With one-shot HSE06 on r2SCAN+rVV10 orbitals and geometries, we obtain for a free-standing (210) film of 2 cation layers cut from brookite (Pbca) TiO2 (indexed on a 9.2 × 5.4 × 5.1 Å cell, bare) (remark: this method missed its lab check; the k-mesh can miss a band edge) a mean bulk-based ionization potential (IP) of the top and bottom surfaces of 7.97 eV.
Calculations on the reaction RuO4 → RuO4* (in which the surface's Si-N bond parts) at a full inhibitor layer of acetylacetone (enol) (bound by Hacac + NH2* → C5H7O2* + NH3; 3.4 per nm²) on amorphous Si3N4 film surface with NH2 and NH site densities of 4.3 and 4.3 nm⁻², respectively (surface cell area 1.16 nm²) with r2SCAN+rVV10 (remark: not checked against measurements; from a constrained structure, not a true saddle; its edge-sharing tetrahedra may be unusually reactive; one patch of a glass that a learned potential made; the slab has a lower form) yield a saddle-point energy relative to the isolated reactants of 2.25 eV, a reaction barrier from the adsorbed state of 2.74 eV and a change in transition-state energy due to the inhibitor (inhibited − uninhibited, most favorable site on each) of 1.85 eV.
Calculations on HfCl4 adsorbed on a full inhibitor layer of (dimethylamino)trimethylsilane (bound by SiMe3(NMe2) → SiC5H14N* + ½ H2; 2.0 per nm²), less one molecule per cell, on clean (0001) surface of cobalt (surface cell area 1.47 nm²) with rev-vdW-DF2//r2SCAN+rVV10 (remark: not checked against measurements) yield a molecular adsorption energy, E(surface + molecule) − E(surface) − E(molecule) of -2.26 eV.
With rev-vdW-DF2//r2SCAN+rVV10, we obtain for the reaction Hf(NMe2)4 → HfC8H24N4(H)* (in which the surface's O-H bond parts, with what it took from the surface in brackets; Hf(NMe2)4 = tetrakis(dimethylamido)hafnium) at a full inhibitor layer of CF3COOH (bound by CF3COOH + OH* → C2O2F3* + H2O; 4.2 per nm²), less one molecule per cell, on amorphous HfO2 with 6.7 OH per 100 Å² of surface (surface cell area 1.19 nm²) (remark: not checked against measurements; one patch of a glass that a learned potential made) a final-state energy with products adsorbed, relative to reactants at infinite separation of -0.99 eV.